Simulation summary

Crystal; System; Functional; Remark; Result
low-cristobalite SiO₂(101) carrying 4.9 single (non-geminal) silanols per nm²; reaction O-H* + HfCp(NMe2)3 → O-Hf(C5H5)(NMe2)2* + HNMe2 (HfCp(NMe2)3 = (cyclopentadienyl)tris(dimethylamido)hafnium), 1.63 nm² supercell, gas pressure 10 Pa; transition-state theory on ωB97M-V//r2SCAN+rVV10; "r2SCAN+rVV10 missed its lab check on sticking probabilities; a lower path may exist"; "Arrhenius activation energy of the reaction from the adsorbed state at 250 °C 0.10 eV; log10(k/s⁻¹) from the adsorbed state at 250 °C 11.8; log10(k_−1/s⁻¹) for the reverse step at 250 °C 3.0; log10 of the reaction probability per impingement at T = 250 °C 0.0"
amorphous HfO2 with 6.7 OH per nm²; "reaction O-H* + HfCl4 → O-HfCl3* + HCl at a full inhibitor layer of butylamine (bound by BuNH2 + OH* → C4H10N* + H2O; 4.2 per nm²), 1.19 nm² cell, gas at 10 Pa"; transition-state theory on rev-vdW-DF2//r2SCAN+rVV10; "not checked against measurements; from a constrained structure, not a true saddle; one patch of a glass that a learned potential made; the top may be a constrained point on the way into the layer; with estimated vibrations"; "log10 of the site-normalised net rate (s⁻¹) at 150 °C, parallel reactions not considered -0.9; log10 of the site-normalised net rate (s⁻¹) at 250 °C, parallel reactions not considered -0.9; log10 of the site-normalised net rate (s⁻¹) at 350 °C, parallel reactions not considered -0.8"
bare TiN(100); "reaction Ru(EtCp)(NC4H4) → C11H12NRu* + H* (by C-H scission, on the surface's metal atoms; Ru(EtCp)(NC4H4) = (ethylcyclopentadienyl)(pyrrolyl)ruthenium) at a full inhibitor layer of aniline (bound by aniline → C6H6N* + ½ H2; 4.5 per nm²), less one molecule per cell,, 1.78 nm² cell, gas at 10 Pa"; transition-state theory on optB88-vdW//r2SCAN+rVV10; "not checked against measurements; assumes that the H is carried off; other bonds change too; with estimated vibrations"; "log10 of the site-normalised net rate (s⁻¹) at 150 °C, parallel reactions not considered -3.5; log10 of the site-normalised net rate (s⁻¹) at 250 °C, parallel reactions not considered -3.0; log10 of the site-normalised net rate (s⁻¹) at 350 °C, parallel reactions not considered -2.6"
bare W(110); "tetrakis(dimethylamido)hafnium adsorbed on a full inhibitor layer of 1-octanethiol (bound by OctSH → C8H17S* + ½ H2; 6.1 per nm²), less one molecule per cell,, 1.48 nm² cell, gas at 10 Pa"; transition-state theory on r2SCAN+rVV10; "not checked against measurements; with estimated vibrations"; log10 of the equilibrium fractional coverage of the molecular (non-dissociated) precursor state at 250 °C, ignoring its reactions -10.6
bare Cu(100) surface; "reaction Hf(NMe2)4 → Hf(NMe2)3* + NMe2* (Hf(NMe2)4 = tetrakis(dimethylamido)hafnium) at a full inhibitor layer of butanethiol (bound by BuSH → C4H9S* + ½ H2; 5.9 per nm²), less one molecule per cell,, A = 1.01 nm² per cell"; rev-vdW-DF2//r2SCAN+rVV10; "not checked against measurements; a surface atom is drawn up, over an unknown barrier; from a constrained structure, not a true saddle; its electronic state is in doubt; the reference layer relaxed to a lower form"; "ETS − E(separated reactants) 3.56 eV; activation energy Ea referenced to the adsorbed state 4.18 eV"
bare Ru(101̄0) surface; "tetrakis(dimethylamido)hafnium adsorbed on a full inhibitor layer of (dimethylamino)trimethylsilane (bound by SiMe3(NMe2) → SiC5H14N* + ½ H2; 2.2 per nm²), less one molecule per cell,, A = 0.92 nm² per cell"; transition-state theory on r2SCAN+rVV10; "not checked against measurements; crowded by its periodic images; its electronic state is in doubt; r2SCAN+rVV10's magnetism here may be an artefact; with estimated vibrations"; "molecular desorption activation energy from the local Arrhenius slope at 250 °C 1.23 eV; log10 of the desorption prefactor of the molecularly adsorbed species in s⁻¹ at 250 °C 19.1; log10 k_des (k_des in s⁻¹) for desorption of the intact molecule at 150 °C 4.4; log10 k_des (k_des in s⁻¹) for desorption of the intact molecule at 250 °C 7.2; log10 k_des (k_des in s⁻¹) for desorption of the intact molecule at 350 °C 9.1"